Simulation summary

| Formula | Method | Remark | Result |
|---|---|---|---|
| SiC2N4(100)/Ba2ZrO4(001) interface | r2SCAN+rVV10 | - | work of separation 0.87 J/m2; interfacial dipole 2.37 eV |
| lanthanum copper oxyselenide (100)/CaPtO3(010) interface | r2SCAN+rVV10 | - | work of separation 1.50 J/m2 |
| I41md TaP(001) on Fm-3m SrO(100) | r2SCAN+rVV10 | this method failed a lab check: work of separation | work of separation 0.54 J/m2 |
| scandium oxide (110)/silica(100) (I-42d) interface | r2SCAN+rVV10 | - | work of separation 1.32 J/m2; interfacial dipole -2.58 eV |
| R3c BiFeO3(11-20) on F-43m LiZnP(110) | r2SCAN+rVV10 | - | work of separation 1.28 J/m2; interfacial dipole -0.40 eV |
| 4H SiC(11-20) on Fdd2 PdF4(100) | r2SCAN+rVV10 | - | work of separation 4.49 J/m2; interfacial dipole -5.04 eV |
| indium phosphide (100)/magnesium germanium arsenide (001) interface | r2SCAN+rVV10 | - | work of separation 1.94 J/m2; interfacial dipole 0.17 eV |
| titanium disulfide (0001)/silica(101) (I-42d) interface | r2SCAN+rVV10 | - | work of separation 0.18 J/m2; minimum distance across the interface d_min 3.03 Å; interfacial dipole 0.34 eV |